monoclinic ordered Ta$_{0.5}$Nb$_{0.5}$P (No. 7), neutral P vacancy (next to 1 Nb and 5 Ta), supercell size: 32 atoms, reference: pure elements
functional: r²SCAN
E$_f$: 4.57 eV

ZrTiGe (I4/mmm), Hf substituting for Ti, 1 in 10
functional: HSE
DOS near E$_F$ (about ±0.4 eV): 0.718 states/eV per atom

Mg-Y-Sc compound MgY$_2$Sc, (110) thin film, approximately 7 Å thick, with Cd on the outermost Mg sites
functional: DFT-LDA
computed electronic band gap: 0.00 eV

trigonal Co-In compound CoIn$_8$ (No. 157), Pb-on-In substitution (next to 9 In), on 1 of 24 sublattice sites
functional: vdW-DF2
remark: doubtful: it includes the strain energy of another functional's geometry
substitution energy: -0.06 eV

orthorhombic Nb-Co compound NbCo (001) (No. 62), 10.0-Å-thick slab
functional: HISS
DOS near E$_F$ (about ±0.2 eV): 0.497 states/eV per atom

tetragonal Ni-Au-Cu compound Ni$_2$AuCu (100) (No. 119), 7.3-Å-thick slab
functional: GGA-PBEsol
vacuum work function: 5.01 eV

CoPdSb2 (P-3m1), neutral Co-on-Sb antisite, 36-atom cell
functional: r²SCAN
DOS near E$_F$ (about ±0.4 eV): 0.539 states/eV per atom
spin polarization around the Fermi energy: -0.39 %
total spin moment per cell: 2.539 μ_B
maximum local spin moment: 2.184 μ_B

tetragonal cobalt zirconium silicide (Co$_2$ZrSi$_2$) (No. 139), Be-on-Co substitution, on 1 of 10 sublattice sites
functional: HSEsol
DOS near E$_F$ (about ±0.4 eV): 0.310 states/eV per atom

orthorhombic V-Cr-Os-Ru compound V$_6$CrOs$_4$Ru (No. 44)
functional: HSE
formation enthalpy: -0.32 eV/atom

triclinic yttrium lead telluride (Y$_2$PbTe$_4$) (No. 2), neutral Te vacancy (5-fold site), supercell size: 35 atoms, reference: pure elements
functional: HSE
remark: doubtful: it includes the strain energy of another functional's geometry
E$_f$: 3.05 eV

monoclinic Bi$_2$OS$_2$ (No. 12)
functional: WC
formation enthalpy: -0.72 eV/atom

rhombohedral Co-Cu-Al compound Co$_3$Cu$_2$Al$_2$ (No. 160)
functional: r²SCAN
magnetic moment per atom: 0.74 μB/atom

NbCoGe (Pnma), (001) surface, 14.2 Å film
functional: vdW-DF3-opt2
remark: doubtful: it includes the strain energy of another functional's geometry
surface energy γ: 3.00 J m⁻²

KMgSbCl6 (P312), Ge substituting for Sb, 25% Ge
functional: r2SCAN+rVV10
computed maximum gap around the Fermi energy: 2.381 eV
computed energy of the lowest unoccupied state relative to the highest occupied state: 0.519 eV

Sr2CoTcO6 (I4/m), (100) surface, 10.9 Å film
functional: N12
remark: not the ground state
magnetic moment per atom: 0.20 μB/atom

cubic Nb-Co-Al compound NbCo$_4$Al (No. 216)
functional: GGA-PBEsol
unit-cell parameter a: 6.556 Å

stibioclaudetite (SbAsO$_3$), Zn-on-Sb substitution, on 1 of 8 sublattice sites
functional: MACE-MPA-0+D3(BJ) (machine-learned potential)
substitution energy: 1.30 eV

monoclinic Hf$_6$C$_5$O (010) (No. 12), 14.6-Å-thick slab
functional: GGA-PBEsol
DOS near E$_F$ (about ±0.2 eV): 0.331 states/eV per atom

monoclinic niobium platinum sulfide (NbPtS$_4$) (No. 10)
functional: rVV10
B$_0$: 42 GPa

monoclinic Ti-Nb-In compound Ti$_2$Nb$_2$In (No. 12)
functional: GGA-PBEsol
formation enthalpy: -0.07 eV/atom

tetragonal iron nickel silicide (FeNi$_{14}$Si) (No. 123)
functional: optPBE-vdW
DOS near E$_F$ (about ±0.4 eV): 1.320 states/eV per atom
spin polarization around the Fermi energy: -44.13 %
maximum local spin moment: 2.714 μ_B

tetragonal Fe-Al compound Fe$_7$Al (No. 139), Si-on-Al substitution, on 1 of 4 sublattice sites
functional: PBEsol+DMFT
largest lasting magnetic moment of any d shell in the paramagnetic regime: 2.205 μ_B
largest instantaneous d-shell magnetic moment: 2.531 μ_B

tetragonal Co-Cu-Al compound Co$_4$CuAl$_5$ (110) (No. 123), 8.0-Å-thick slab
functional: HSE
remark: doubtful: it includes the strain energy of another functional's geometry
surface energy γ: 2.22 J m⁻²

orthorhombic Cd$_4$HgS$_4$Te (100) (No. 44), 8.5-Å-thick slab
functional: GGA-PBEsol
ionization potential: 5.32 eV

tetragonal InGaB$_2$N$_4$ (No. 121), neutral Ga-on-In antisite defect, supercell size: 72 atoms, reference: pure elements
functional: HSE
E$_f$: -2.49 eV

trigonal hafnium titanium carbide (Hf$_2$TiC$_3$) (No. 164), B-on-C substitution (site 3 of 4), on 1 of 24 sublattice sites
functional: r²SCAN
unit-cell parameter a: 3.223 Å
lattice parameter c: 15.71 Å
mean distance between the dopant and its 6 nearest neighbours: 2.334 Å
volume change per atom: 0.401 %

tetragonal La-Ti-Pd compound La$_3$TiPd$_{12}$ (No. 123), Sr-on-La substitution (site 1 of 2), on 1 of 6 sublattice sites
functional: r2SCAN+SOC
substitution energy: 1.56 eV

tetragonal strontium nickel phosphide (SrNi$_2$P$_2$) (No. 139), (100) slab, 11.7-Å-thick slab
functional: GGA-PBEsol
vacuum work function: 3.77 eV

hexagonal yttrium cobalt germanide (Y$_2$Co$_3$Ge) (No. 194), neutral Co-on-Ge antisite defect, supercell of 36 atoms
functional: r²SCAN
avg. 1NN radial relaxation around the defect (+ outward, − inward): -0.046 Å
maximum atomic displacement in the host lattice: 0.093 Å

tetragonal hafnium iron gold silicide (HfFeAuSi$_2$) (No. 119)
functional: GGA-PBEsol
DOS near E$_F$ (about ±0.4 eV): 0.607 states/eV per atom

tetragonal Pd-Zn-Al compound Pd$_5$Zn$_4$Al (No. 123)
functional: r2SCAN+SOC
DOS near E$_F$ (about ±0.2 eV): 0.314 states/eV per atom

monoclinic sodium aluminum selenide (NaAlSe$_2$) (No. 15), (010) slab, 4.4-Å-thick slab
functional: HSE
computed minimum direct band gap: 4.099 eV